Calculated properties

* alpha-alumina, substitutional Mn impurity at the Al site, total magnetic moment 4 μB for q = 0 and 5 μB for q = -1: HISS ΔQ in the one-dimensional configuration coordinate diagram (0/-1) 2.04 amu^½ Å, max. atomic displacement, 0/-1 0.18 Å
* a-In–Ga–Zn–O with cation ratio In:Ga:Zn = 5:1:6, O atom (bonded to 1 Ga and 2 Zn; 3.59 Å from the defect) at an O vacancy (charge +2; the missing O was bonded to 4 Zn; nearest metals Zn at 2.5 Å, Zn at 2.6 Å, Zn at 2.6 Å, Zn at 2.9 Å and Zn at 3.0 Å): r²SCAN (remark: not checked against measurements; a learned potential made the glass; without the cell's charged background, about 0.2 eV higher per unit of positive charge; with the core hole its sign may differ) O 1s binding energy shift without final-state effects, relative to the O average in the defect-free film 0.33 eV, initial-state O 1s core-level shift (CLS) from the same atom's binding energy in the pristine structure 0.32 eV
* a 6-atom Mn cluster on a free monolayer of MoS2, with one top S in 16 missing, lowest form found, unreacted with the surface: r2SCAN+rVV10 (remark: this method missed its lab check; each separated part has a vacancy of its own; rests on an intact structure that is metastable against reacting with the surface) binding energy of one atom to the rest of the adsorbed cluster, relative to an isolated adatom (positive if bound) -0.85 eV, fragmentation energy into adsorbed clusters of 3 and 3 atoms -0.42 eV
* (0001)-oriented β-Si3N4 with 6.0 NH2 and 6.0 NH surface species per nm², band of the rock of CH3 bonded to Si (the higher in wavenumber of 2 such; 2 modes per cell) at the reacting site after the step N-H* + SiMe2(NMe2)2 → N-SiMe2(NMe2)* + HNMe2, supercell cross-section 1.5 nm²: GGA-PBEsol (remark: not checked against measurements; the product may have lower forms; rough, from few k-points) infrared intensity per cell, sum of the two in-plane polarizations 280 km/mol
* initially bare Ru(0001), then modified (added F: 4.0 per nm²), recoil ejection of F from the surface, kick along the outward normal to the F atom, which has 3 F-Ru bonds to the surface and lies 0.01 Å below the highest atom, 0.76 nm² cell at 0 K, one trajectory after a recoil of 4.32 eV: r2SCAN molecular dynamics (remark: the fragment may still share charge with the slab where its flight was stopped) restoring force F acting on the recoiling F atom at 8.33 fs 2.30 eV/Å, restoring force F acting on the recoiling F atom at 18.15 fs 2.11 eV/Å, restoring force F acting on the recoiling F atom at 28.22 fs 1.51 eV/Å, restoring force F acting on the recoiling F atom at 43.21 fs 0.59 eV/Å, restoring force F acting on the recoiling F atom at 60.78 fs 0.38 eV/Å
* α-cristobalite SiO2(101) with a single-silanol density of 4.9 nm⁻², reaction O-Mg(C5H5)* + H2 → O-MgH* + CpH (co-reactant's ligand exchange; following O-H* + MgCp2 → O-Mg(C5H5)* + CpH; the grafted Mg is bonded to one O and one OH of the surface), slab area 1.63 nm² per cell: r2SCAN+rVV10 post-reaction HOMO level of the slab relative to E_vac (any gaseous by-product removed) -6.91 eV, slab ε_LUMO referenced to the vacuum level (after the step, any evolved gas removed) -1.66 eV, net change over the step in the simulation cell's out-of-plane dipole (positive outwards, initial surface to final surface, any gas-phase product removed) -0.05 e Å
* wurtzite aluminum nitride (P6_3mc), substitutional Au impurity at the Al site, charge 0, spin 1, about C1 symmetry, nucleus: N with 3 Al at 1.87 to 1.88 Å and 1 Au at 2.17 Å, 2.17 Å from the atom with the most spin: HSE06 smallest-magnitude principal value of the ¹⁴N hyperfine tensor 2.13 MHz, ¹⁴N HFC principal value Aii (second largest in magnitude) 3.41 MHz, largest-magnitude principal value of the ¹⁴N hyperfine tensor 29.3 MHz, core contribution to A_iso(¹⁴N) -9.31 MHz
* cubic tantalum (Im-3m), randomly distributed substitutional Sn on Ta sites, c = 3.0/100 per lattice site: GGA-PBEsol density 16.9 g/cm³, volumetric strain with respect to the ideal crystal with an equal number of sites (error bar of at least 0.5 percentage points) 0.6 %
* Nb-substituted rutile GeO2 (P42/mnm) ([Nb] = 2.2×10²¹ cm⁻³, 6.25% of Ge sites), neutral dopants in a periodic supercell, undoped r2SCAN lattice parameters, without SOC: r²SCAN (remark: not checked against measurements; one dopant per cell can't show mixed charge states) number of free carriers per dopant atom in the host bands 0.00
* SiO2/Si0.75Ge0.25(001) strained to Si, Si dangling bond (backed by two Si and one Ge, a model of the Pb1 centre) near the interface, 1.0 Å into the Si0.75Ge0.25 from interface 1, total charge 0, reaction: Si-H → bare Si + H on a nearby anion: HISS (remark: one path at one site in one model; the same calculation in HSE06 missed its lab check) activation energy of the forward reaction 2.91 eV, back-reaction barrier, Eb,rev 0.25 eV, ΔE = E_final − E_initial 2.66 eV
* amorphous oxide of In and Zn in the atomic ratio 1:2, O atom (bonded to 1 In and 2 Zn; 3.87 Å from the defect) at interstitial H (charge +1; as a hydroxyl; nearest metals Zn at 2.4 Å, Zn at 2.5 Å, In at 2.7 Å, In at 2.7 Å and Zn at 3.0 Å): r²SCAN (remark: such values missed their lab check; a learned potential made the glass) ¹⁷O NMR quadrupolar coupling parameter C_Q 4.09 MHz, asymmetry parameter η of the electric field gradient tensor 0.41
* (2×1)-reconstructed Si0.5Ge0.5(100) with each dimer atom capped by a single Cl, C atom (bonded to 3 H and N; C-N 1.45 Å; one of 6 alike) of intact adsorbed Hf(NMe2)4, coverage 0.82 × 10¹⁴ cm⁻²: r2SCAN ΔSCF on r2SCAN+rVV10 geometries (remark: its lab check passed, but had no case like this; one random arrangement of the alloy; at best metastable, as a reacted form is lower) binding energy Eb of the carbon 1s level with respect to the vacuum level of the surface without adsorbates (calibrated to one measured line) 291.03 eV
* pristine Au(111), ordered monolayer of the amine C6H7N (R-NH2 → RNH2*, R = phenyl), Γ = 3.43 molecules nm⁻², 1/cell: BEEF-vdW on rev-vdW-DF2 geometries (remark: not checked against measurements; without the herringbone reconstruction) reaction energy per molecule relative to the uncoated surface and gas-phase molecules (negative = favorable) -0.38 eV, WF of the uncoated surface 5.37 eV
* cubic tungsten (Pm-3n), Ni in an interstitial position: RPBE on r2SCAN geometries (remark: not checked against measurements) Ni defect formation energy (reference: elemental bulk Ni) 4.62 eV
* a free-standing (111) film of 6 cation layers cut from monoclinic (P21/c) HfO2, bare, doped with 1 Ti for Hf per 49 Å² cell, dopants in the middle layers: r2SCAN+rVV10 (remark: not checked against measurements) ΔE_sol (host + rutile TiO2 → doped host + monoclinic HfO2) 0.289 eV per Ti, absolute change on doping in the vacuum-level difference between the two faces 0.20 eV
* amorphous In-Zn oxide (In:Zn = 1:5), O atom (bonded to 1 In and 3 Zn; 3.99 Å from the defect) at interstitial H (charge -1; as H on metal; nearest metals Zn at 1.7 Å, Zn at 1.7 Å, Zn at 2.9 Å, Zn at 3.1 Å and Zn at 3.2 Å): HSE06 on r2SCAN geometries (remark: such values missed their lab check; a learned potential made the glass; usually not the lowest form at this charge) ¹⁷O NMR quadrupolar coupling parameter C_Q 3.32 MHz
* gaseous Mo(CO)5(thf), name: pentacarbonyl(tetrahydrofuran)molybdenum: ωB97X-D3(BJ) zero-point energy correction 4.390 eV
* gas-phase dissociative ionization e⁻ + SnMe3(iPr) → SnMe3 + iPr⁺ + 2 e⁻: CCSD(T)//ωB97X-D3(BJ) (remark: not checked against measurements) thermodynamic threshold (T = 0 K) 10.16 eV
* amorphous In-Ga oxide (In:Ga = 1:5), Ga atom (bonded to 5 O; to 4 O without the defect; 3.57 Å from the defect) at an O vacancy with two H 3.9 and 4.1 Å away (charge 0; as two H on metals; the missing O was bonded to 3 Ga; the metals nearest to the vacant site are Ga at 2.1 Å, Ga at 2.1 Å, Ga at 2.8 Å, Ga at 2.9 Å and Ga at 2.9 Å): HSE06 on r2SCAN geometries (remark: such values missed their lab check; a learned potential made the glass; includes a lasting rearrangement of the glass) C_Q(⁷¹Ga) -22.6 MHz
* cubic aluminum phosphide (F-43m), under uniaxial tension along [100], all other stress components relaxed: GGA-PBEsol (remark: past the first instability in r2SCAN) Cauchy stress at 32.5% tensile strain 29.9 GPa, Cauchy stress at 35% tensile strain 29.7 GPa, Cauchy stress at 37.5% tensile strain 27.2 GPa
* cubic OsAl (Pm-3m), randomly distributed substitutional Os on Al sites, 12% of Al sites or 6.1 defects per 100 total sites, initial magnetic moments parallel: r2SCAN on PBEsol geometries (remark: this functional tends to overestimate metals' moments; relaxed without spin) density of states at the Fermi level 0.61 states/(eV atom)
* cubic rhodium (Fm-3m), atomic H adsorbate on the (111)-oriented surface, surface: vicinal (332) (unreconstructed), step: B (close-packed, triangular microfacet), terrace width: 12.3 Å, coverage: 1 H/8.0 Å of step, site: mid-terrace hcp hollow, coordination: 3 Rh_terrace: GGA-PBEsol vertical distance above the unrelaxed terrace plane 0.92 Å, nearest H–Rh separation 1.84 Å
* B_Si–H complex near the SiO2/Si(001) interface (model 3), located in Si, interface 1 at a distance of 3.5 Å: r²SCAN (remark: one site in one model; this method missed its lab check) bond length Si-H (q = 0) 1.490 Å, harmonic Si-H stretch wavenumber, charge state 0 2167 cm^-1, anharmonic Si-H stretch wavenumber, charge state 0 2094 cm^-1, harmonic Si-D stretching-mode wavenumber in the 0 charge state 1560 cm^-1, anharmonic ν(Si-D), q = 0 1521 cm^-1
* gas-phase dissociation Mg(EtCp)(NH2)⁺ → Mg(EtCp)⁺ + NH2: ωB97M-V//ωB97X-D3(BJ) (remark: not checked against measurements) dissociation energy D_0 1.94 eV
* reconstructed bare monoclinic HfO2(001) with O then replaced by 2 F at 0.9 per nm², recoil ejection of Hf from the surface, kick along the outward normal to Hf, 5 Hf-O and 1 Hf-F bonds to the surface, 1.20 Å below the highest atom, 1.06 nm² cell at 0 K: r2SCAN+rVV10 on r2SCAN geometries (remark: not checked against measurements) energy to remove a neutral Hf atom to infinity without relaxation 25.12 eV
* the gas-phase dissociative ionization e⁻ + TiCl3(Me-amd) → TiCl3 + Me-amd⁺ (rearranged) + 2 e⁻, Me-amd: N,N'-dimethylacetamidinato: PBE0-D3(BJ)//ωB97X-D3(BJ) (remark: not checked against measurements) thermodynamic threshold (T = 0 K) 11.66 eV
* beta-gallium oxide, O vacancy adjacent to a substitutional Li impurity at the Ga site, 4 O around the Ga site (mean 1.84 Å) and 3 Ga around the O site (mean 1.91 Å), M = 1 μ_B for charge +1, 0 μ_B for charge 0: DD-r2SCAN (remark: such values missed their lab check) emission linewidth at 0 K for electron capture by the +1 charge state 0.62 eV
* bixbyite indium oxide, substitutional Rh impurity at the In site, charge +2, spin 1, on the In site with 6 O at a mean 2.18 Å, about Ci symmetry, nucleus: In with 6 O at 2.10 to 2.45 Å, 3.39 Å from the atom with the most spin, mean of 2 alike: DD-PBE0 on HSE06 geometries (remark: the isotropic part lacks core polarization) A_iso(¹¹⁵In) -0.75 MHz, anisotropic ¹¹⁵In hyperfine interaction constant b (A∥ = a + 2b) 3.31 MHz
* a-In–Ga–Zn–O with cation ratio In:Ga:Zn = 1:4:1, O atom (bonded to 3 Ga; 3.06 Å from the defect) at an O vacancy (charge 0; the missing O was bonded to 1 In and 3 Ga; nearest metals Ga at 1.5 Å, Ga at 2.0 Å, Ga at 2.4 Å, In at 2.5 Å and Ga at 3.2 Å): HSE06 on r2SCAN geometries (remark: such values missed their lab check; a learned potential made the glass) ¹⁷O NMR quadrupolar coupling parameter C_Q 6.29 MHz
* dissociation of adsorbed SiCl4 into adsorbed SiCl3 and Cl on the Si-terminated C54-TiSi2(111) surface precovered with 8.8 CH3/nm², cell cross-section 1.36 nm^2: harmonic transition-state theory on optB88-vdW//rev-vdW-DF2 (remark: the same calculation in rev-vdW-DF2 missed its lab check on clean surfaces' barriers; the surface itself rearranges; may include a further rebuilding of the surface; the barrier may be too low, as DFT didn't follow the whole path; may be too fast, as any rise to the separated fragments isn't counted) decadic logarithm of the forward rate coefficient in s⁻¹ at 200 °C -4.3, decadic logarithm of the forward rate coefficient in s⁻¹ at 300 °C -1.3, decadic logarithm of the forward rate coefficient in s⁻¹ at 400 °C 0.8, log10 of the unblocked reaction probability per gas-surface encounter at 300 °C (no blocking by the layer) -13.2
* reaction Ir(hfac)(CO)2(g) + 9/2 CH3CH2OH(g) → Ir(s) + 9/2 CH3CHO(g) + 3/2 C2H2(g) + 4 CO(g) + 1/2 H2(g) + 6 HF(g), hfac: hexafluoroacetylacetonate: ωB97M(2) with measured sublimation enthalpies (remark: the same calculation in ωB97M-V missed its lab check) ΔH(298 K) of reaction 5.68 eV
* dissociation of MoCl4* into MoCl3* and Cl* on the Si-terminated (112) surface of tetragonal MoSi2 precovered with 16.9 Si/nm², cell cross-section 1.24 nm^2: rev-vdW-DF2 (remark: this method missed its lab check on clean surfaces' barriers; the surface itself rearranges; the layer rearranges into a lower form than its reference; the layer has a lower arrangement that the search missed; counts from the reactant's rearranged layer; the barrier may be too low, as DFT didn't follow the whole path) barrier height from the adsorbed reactant to the transition state 0.27 eV